According to LDA, the (100) surface of CaNi2Ga2 [I4/mmm] (8.1 Å film) (remark: doubtful: it includes the strain energy of another functional's geometry) has a surface energy per unit area of 1.36 J m⁻².
According to mBEEF, CaRu2CP(1 0 0) [Cmcm] (7.5 Å slab) (remark: doubtful: it includes the strain energy of another functional's geometry) has a surface energy per unit area of 1.68 J m⁻².
According to r²SCAN, Mg3Ga2Al(0 1 0) [Ibam] (7.1 Å slab) has a surface energy per unit area of 0.72 J m⁻².
According to HISS, Ca3YZr2N6(0 1 0) [C2/m] (5.0 Å slab) (remark: doubtful: it includes the strain energy of another functional's geometry) has a surface energy per unit area of 2.53 J m⁻².